First-principles data

compound  space group  system  functional  remark  result
cubic In₂O₃ (space group Ia-3) in which Br replaces 2.08% of the O atoms (9.5×10²⁰ cm⁻³)  -  neutral dopants on a regular lattice, r2SCAN cell of the dopant-free crystal, SOC off  r²SCAN  the same calculation in HSE06 missed its lab check  calculated change in the gap between the host-like VBM and CBM on doping 0.016 eV
Ru  P6₃/mmc  F-O complex (off-center substitutional F at the Ru site, interstitial O), supercell with 96 lattice sites  r²SCAN  not checked against measurements; may include binding to the vacancy beside F; the interaction reaches far, so further shells and periodic images may matter; only an order of magnitude, with no vibrational entropy  equilibrium log₁₀[c_pair/(c_1 c_2)] in dilute solution at 100 °C (c_1 and c_2 for unpaired atoms, all concentrations per host atom) 28.8; equilibrium log₁₀[c_pair/(c_1 c_2)] in dilute solution at 400 °C (c_1 and c_2 for unpaired atoms, all concentrations per host atom) 15.8
cubic diamond (C)  -  substitutional W dopant (W(C)), charge -1, spin 1/2, about D2d symmetry, nucleus: C with 4 C at 1.52 to 1.54 Å, 5.06 Å from the atom with the most spin, mean of 4 alike  r²SCAN on HSE06 geometries  in a test radical the isotropic part was over 25% off the all-electron value  carbon-13 contact hyperfine coupling 3.98 MHz; dipolar ¹³C hyperfine coupling constant T (A∥ = a_iso + 2T) 0.16 MHz
MgO  Fm-3m  recoiling Mg atom, bonded to 6 O, 184-atom cell at 0 K, kicked along [-1 -0.88 -0.23], 42° from pointing at a bonded neighbour, on a line that passes 0.6 Å from the Mg atom 2.9 Å ahead, one trajectory after a recoil of 74 eV  r²SCAN molecular dynamics  -  displacement of the primary knock-on atom from its lattice site at 386.51 fs 2.87 Å
homogeneous gas-phase protolytic reaction between Ta(CH₃)₃(OH)Cl and H₂O producing Ta(CH₃)₃(OH)₂ and HCl  -  -  PBE0-D3(BJ)//ωB97X-D3(BJ)  the same calculation in ωB97M-V missed its lab check on transition metals' reaction enthalpies  ΔH_rxn at 298 K 23.3 kJ/mol
vacuum-separated Hf₀.₅Zr₀.₅O₂ (100) slab containing 8 cation planes and constructed from the tetragonal structure (space group P42/nmc)  -  orientation referred to a 3.6 Å × 3.6 Å × 5.2 Å cell, cation planes alternately Hf and Zr, peroxide formed by adding 1 O per 37 Å² to each face  LDA on r²SCAN+rVV10 geometries  not checked against measurements; the bare film is only metastable; it may have no barrier to the lower form; only metastable  surface peroxide formation energy E_f per extra O atom (bare slab reference, O₂ reservoir, negative if favorable) -0.539 eV
Al(CH3CH(CH2)CH3)3 adsorbed on Al-terminated RuAl(100) precovered with 2.5 (Cp) per nm²  -  supercell area of 1.61 nm²  r²SCAN+rVV10//rev-vdW-DF2  the same calculation in rev-vdW-DF2 missed its lab check on clean surfaces  adsorption energy, with more negative values meaning stronger binding -1.01 eV
formation of HCl and SiH₂(OH)(OPH₂) from HOCl and SiH₂(OH)(PH₂) in aqueous solution  -  pure water as a continuum only, non-dissociated solutes at 1 mol/L  DLPNO-CCSD(T)/CBS//B3LYP-D4 plus ωB97M-V/SMD solvation  checked against only a few measurements  ΔG_rxn at 25 °C -313.9 kJ/mol
HfO₂  -  PKA on the O sublattice, monoclinic baddeleyite lattice (a < b < c, β = 99°), single 27.1 eV recoil of an atom with 3-fold Hf coordination, simulation box of 192 atoms at 0 K, initial velocity roughly 3° from [100] and 34° from the vector to a bonded neighbor, along a line passing 1.1 Å from the O atom 2.8 Å in front  r²SCAN molecular dynamics  -  recoil atom kinetic energy after 27.69 fs 7.08 eV; recoil atom kinetic energy after 42.15 fs 1.53 eV; recoil atom kinetic energy after 62.41 fs 0.86 eV; recoil atom kinetic energy after 93.14 fs 0.52 eV; recoil atom kinetic energy after 138.98 fs 0.87 eV; recoil atom kinetic energy after 208.72 fs 0.05 eV
reactant complex of the gas-phase reaction Ru(C2H5)Cp(CO)2 + Si(NH2)(OSiH3)3 → Ru(NHSi(OSiH3)3)Cp(CO)2 + C2H6  -  singlet; second reactant: a molecular model of an amino group on oxide; surface modeled: silicon oxynitride  r²SCAN-D4//ωB97X-D3(BJ)  not checked against measurements  enthalpy minus the summed enthalpies of the isolated reactants, all at 298 K -28.0 kJ/mol
zinc-blende CdTe  F-43m  B migration by the interstitial mechanism, path: the lowest for long-range travel, charge +3  HSE06  not checked against measurements  diffusion barrier 1.28 eV; migration volume (positive if pressure raises the barrier) -21.4 Å³; strain derivative of the migration barrier for biaxial strain in the (001) plane (tensile positive), minimum over orientations 26 meV/%; rate of change of the diffusion barrier with equibiaxial tensile strain in the (001) plane, highest value over orientations 42 meV/%; (∂E_m/∂ε)_min over orientations, uniaxial stress along [110], tension positive -11 meV/%; upper limit over orientations of the slope of hopping barrier versus tensile strain, uniaxial loading along [110] 37 meV/%
Hf₀.₅Zr₀.₅O₂ with the tetragonal P42/nmc structure  -  ε_xx = ε_yy = -3% referred to the polar phase's (011) plane, this phase's own lowest-energy orientation, one SQS realization, Hf₁₆Zr₁₆O₆₄  r²SCAN  the same calculation in r2SCAN+rVV10 missed its lab check; the tetragonal cell is distorted, and is tetragonal only on average  energy difference from the polar Pca2_1 film, E − E_film(Pca2_1) -54.8 meV per formula unit
amorphous In-Ga oxide (In:Ga = 1:5)  -  O atom (bonded to 3 Ga; 2.96 Å from the defect) at an O vacancy (charge 0; the missing O was bonded to 1 In and 2 Ga; nearest metals Ga at 1.3 Å, Ga at 1.4 Å, In at 2.6 Å, Ga at 3.3 Å and In at 3.7 Å)  r²SCAN  such values missed their lab check; a learned potential made the glass  NQCC C_Q for ¹⁷O 5.59 MHz; quadrupole asymmetry parameter η 0.34
amorphous GaZnO_x (Ga/Zn = 5/1)  -  O atom (bonded to 3 Ga; 3.52 Å from the defect) at interstitial H (charge +1; as a hydroxyl; nearest metals Ga at 2.3 Å, Ga at 2.4 Å, Ga at 2.5 Å, Ga at 2.6 Å and Ga at 3.4 Å)  HSE06 on r²SCAN geometries  such values missed their lab check; a learned potential made the glass; includes a lasting rearrangement of the glass  NQCC C_Q for ¹⁷O 5.97 MHz
hydroxylated Al₂O₃(0001) of the α phase, with 15.3 bridging OH groups per nm²  -  reaction O-ZrCl3* + H2O → O-ZrCl2(OH)* + HCl (co-reactant's ligand exchange; following O-H* + ZrCl4 → O-ZrCl3* + HCl; the grafted Zr is bonded to one O and two OH of the surface), cell area 1.37 nm²  transition-state theory on HSE06-D3(BJ)//r²SCAN+rVV10  r2SCAN+rVV10 missed its lab check on barriers; the products lie above the transition state  log10(k_f/s⁻¹) at 300 °C starting from the adsorbed pre-reaction complex 7.4; log10(k_f/s⁻¹) at 400 °C starting from the adsorbed pre-reaction complex 8.4
prereaction complex for gas-phase formation of Ru(OH)₂Cl₂ and HCl from Ru(OH)Cl₃ and H₂O by protonolysis  -  calculated as a singlet  PBE0-D3(BJ)//ωB97X-D3(BJ)  not checked against measurements  enthalpy minus the summed enthalpies of the isolated reactants, all at 298 K -83.1 kJ/mol
amorphous Ga2O3  -  O atom (bonded to 3 Ga; 2.47 Å from the defect) at interstitial H (charge +1; as a hydroxyl; nearest metals Ga at 2.5 Å, Ga at 2.5 Å, Ga at 2.7 Å, Ga at 2.9 Å and Ga at 3.1 Å)  r²SCAN  not checked against measurements; a learned potential made the glass; without the cell's charged background, about 0.2 eV higher per unit of positive charge; with the core hole its sign may differ  initial-state O 1s binding energy relative to the average for oxygen in the defect-free film -0.10 eV; initial-state O 1s core-level binding energy shift relative to the same atom in the defect-free structure 0.37 eV
amorphous InGaO_x (In/Ga = 2/1)  -  O atom (bonded to 4 In; 3.80 Å from the defect) at an O vacancy (charge +2; the missing O was bonded to 2 In and 1 Ga; nearest metals In at 2.0 Å, In at 2.1 Å, Ga at 2.4 Å, In at 2.9 Å and Ga at 3.4 Å)  r²SCAN  not checked against measurements; a learned potential made the glass; includes a lasting rearrangement of the glass; without the cell's charged background, about 0.2 eV higher per unit of positive charge; with the core hole its sign may differ  initial-state O 1s binding energy relative to the average for oxygen in the defect-free film -0.12 eV; initial-state O 1s core-level binding energy shift relative to the same atom in the defect-free structure -0.08 eV
zincblende ZnSe  -  Se on the Zn site (Se(Zn)), charge 0, atom: Se with 3 Zn at 2.37 to 2.38 Å, 3.3 Å from the defect  r²SCAN  -  ground-state Bader charge of Se -0.77 e; Bader charge difference Δq of Se (defective minus pristine crystal) 0.03 e
wurtzite AlN  -  B–N complex (B(Al)–Nᵢ), charge +2, spin 1/2, about Cs symmetry, nucleus: Al with 4 N at 1.85 to 1.90 Å, 2.6 Å from the atom with the most spin  HSE06  -  ²⁷Al C_Q 7.41 MHz; η 0.04; spin density integrated over the atom's Voronoi cell 0.004 electrons; p-projected spin magnetization within the atom's PAW sphere -0.001 electrons; d-orbital spin population in the atom's PAW sphere 0.001 electrons
WC  P6̄m2  isolated 1.28 nm thick (0001) slab, 9 atomic layers, W-terminated on both sides, ordered H adlayer of 6.8 atoms/nm² on the top surface, T = 300 K, transport along [112̄0]  RPBE on rescaled r²SCAN geometries  not checked against measurements  ballistic conductance per unit width at E − E_F = -0.2 eV 6.55 G₀/nm; ballistic conductance per unit width at E − E_F = -0.1 eV 6.43 G₀/nm; ballistic conductance per unit width at E − E_F = +0.1 eV 6.83 G₀/nm; ballistic conductance per unit width at E − E_F = +0.2 eV 7.14 G₀/nm
MoSi2  I4/mmm  Re migration by the vacancy mechanism, on Mo's site, paired with a vacancy of Mo, rich limits set by the pure elements or spontaneous vacancies, ignoring other compounds  RPBE on r²SCAN geometries  the same calculation in r2SCAN missed its lab check; may not be converged with the cell's size; a structure wasn't relaxed in its final electronic state; an upper bound; diffusion in real samples may be far faster  E_a for diffusion, equilibrium c_v, Mo-rich 9.42 eV; E_a for diffusion, equilibrium c_v, Si-rich 8.04 eV
reaction AlH2(EtCp)* → AlH2* + (EtCp)* on Al/Co-terminated CoAl(110)  -  -  optB88-vdW//rev-vdW-DF2  the same calculation in rev-vdW-DF2 missed its lab check; an adsorbate's ring lies on the surface, and has nearly left its metal; the saddle has no imaginary mode on a rigid slab  forward activation barrier from the adsorbed reactant 0.58 eV
dissociation of adsorbed SiH₂Cl₂ into SiHCl₂* and H* on Si-terminated TaSi₂(101̄2) bearing 3.9 N(CH₃)₂ per nm²  -  supercell area of 1.53 nm²  optB88-vdW//rev-vdW-DF2  not checked against measurements; an adsorbed state may be short-lived; it may split as it lands; the layer rearranges into a higher form than its reference, and a lower one may exist; the surface itself rearranges  surface reaction energy ΔE, each adsorbate in its own cell -0.11 eV